First-principles data

At the r2SCAN level, Sc2Rh5B2Ge (P4/mbm) shows a mean density of states in a window of roughly ±0.4 eV centred on EF of 0.247 states/eV per atom.

At the r2SCAN-L level, the scandium iridium boride ScIr3B2 (P6/mmm, no. 191) (remark: doubtful: the cell's symmetry or starting geometry may have kept it from a lower structure) shows a mean density of states in a window of roughly ±0.4 eV centred on EF of 0.401 states/eV per atom.

According to HSE06, a cobalt substitutional on nickel (CoNi) in tantalum nickel phosphide Ta5Ni4P4 (P-1, no. 2) (1 in 8) has a mean density of states in a window of roughly ±0.4 eV centred on EF of 0.281 states/eV per atom.

According to r2SCAN, LaPd2F8 (C2/m) (remark: doubtful: a missing or small moment may come from starting with too little spin, or none) has a mean density of states in a window of roughly ±0.4 eV centred on EF of 0.230 states/eV per atom.

According to PBEsol, the Zr-Ta-Hg compound Zr7TaHg8 (I4/mmm, no. 139) (middle pair) has a mean density of states in a window of roughly ±0.4 eV centred on EF of 0.880 states/eV per atom and a defect pairing energy (negative when pairing is favourable) of -0.039 eV.

At the rVV10 level, a tellurium substitutional on selenium (Te_Se) in 1T-VSe2 (1 in 18) shows a mean density of states in a window of roughly ±0.4 eV centred on EF of 0.708 states/eV per atom, an electron spin polarization in an energy window around EF of 10.47 %, a net spin magnetic moment per cell of 3.322 μB and a maximum spin magnetic moment on a single atom of 0.944 μB.

At the v2-sregTM level, the Ca-Ag-Ga compound CaAg2Ga2 (I4/mmm, no. 139) shows a mean density of states in a window of roughly ±0.4 eV centred on EF of 0.490 states/eV per atom.

According to BEEF-vdW, a zirconium substitutional on hafnium (ZrHf) in hafnium silicide Hf3Si (Pm-3n, no. 223) (1 in 24) has a mean density of states in a window of roughly ±0.4 eV centred on EF of 1.091 states/eV per atom.

At the r2SCAN level, a lead substitutional on bismuth (PbBi) (7-fold site) in La-Hf-Bi compound La3HfBi5 (P6_3/mcm, no. 193) (5% Pb) shows a mean density of states in a window of roughly ±0.4 eV centred on EF of 0.314 states/eV per atom.

At the MS-PBEl level, Ti5Co6Cu (C2/m) shows a mean density of states in a window of roughly ±0.4 eV centred on EF of 0.861 states/eV per atom.

At the r2SCAN+rVV10 level, Ni substituting for Cu (site 2 of 4) in Cu10Sn3 (P63/m) (1 in 20) (remark: doubtful) shows a mean density of states in a window of roughly ±0.4 eV centred on EF of 0.248 states/eV per atom.

According to PBEsol+D3(BJ), Ca2AgAl7 (P4mm) has a mean density of states in a window of roughly ±0.4 eV centred on EF of 0.267 states/eV per atom.